When Ba4Mn3ZrO12 in R-3m is calculated with r²SCAN+U, the splitting between the top valence band and the next same-spin band is 0.02 eV.
We ran r²SCAN on LaRhIrSi₂ in I4̄m2 and found that its ε′(633 nm) is 3.7 and its imaginary part of the relative permittivity at 633 nm is 16.
We ran r²SCAN+rVV10 on Sr₂LaYS₄ in P2/m and found that its bulk modulus is 73 GPa.
When SrZrPt₂ in P4/mmm is calculated with r²SCAN, the avg. Bader vol. (Sr) is 18.5 Å^3, the avg. Bader vol. (Zr) is 12.9 Å^3 and the avg. Bader vol. (Pt) is 27.9 Å^3.
When Ca2Pd2ZnGa in Ibam is calculated with r²SCAN, the ħω_p (intraband, unscreened) is 4.42 eV, the lowest principal unscreened plasma frequency is 2.33 eV, the lowest plasmon frequency is 11.11 eV, the −ε1/ε2 at 633 nm is 0.78, the solar absorptance at zero transmittance is 28 % and the visible light transmittance of a 10 nm film is 37 %.
We ran HSE06 on Sn(BF4)I in C2/m and found that its calculated band gap Eg is 4.07 eV.
When Y3CoGa3Si2 in P-62m is calculated with r²SCAN, the electronic DOS at the Fermi energy is 0.23 per eV per atom.
When FrLiBeF4 in P21/c is calculated with r²SCAN, the avg. Bader vol. (Fr) is 39.9 Å^3, the avg. Bader vol. (Li) is 2.9 Å^3, the avg. Bader vol. (Be) is 1.3 Å^3 and the avg. Bader vol. (F) is 16.4 Å^3.
We ran r²SCAN on GdAu2Si2 in I4/mmm and found that its highest spin moment in any atom-centred sphere is 7.09 μB.
We ran r²SCAN on MgPd₂ZnAl₂ in P3̄m1 and found that its closest Pd–Al contact distance is 2.60 Å and its closest Mg–Zn contact distance is 2.70 Å.
When RhPdPtSb in P4/nmm is calculated with r²SCAN, the absorption cross section per particle volume (C_abs/V) for a small sphere immersed in water, 400 to 700 nm is 17 μm²/μm³ and the absorption cross section per particle volume (C_abs/V) for a small sphere immersed in water, 700 to 1350 nm is 4.9 μm²/μm³.
We ran r²SCAN on Nd₂Ir₇ in R3̄m and found that its ε′(633 nm) is -8.1 and its imaginary part of the relative permittivity at 633 nm is 32.
We ran r²SCAN on CaPdAlSi2 in I-4m2 and found that its electronic DOS at the Fermi energy is 0.21 per eV per atom.
We ran r²SCAN on Nb11Ru in Immm and found that its ε′(633 nm) is -5.1 and its imaginary part of the relative permittivity at 633 nm is 26.
We ran r²SCAN on HfNiAu in I4mm and found that its imaginary dielectric function ε2 (interband only) at 3 eV is 19 and its imaginary dielectric function ε2 (interband only) at 5 eV is 8.4.
We ran r²SCAN+SOC on LiBaAgS₂ in Cmme and found that its r2SCAN Eg w/ SOC is 1.66 eV.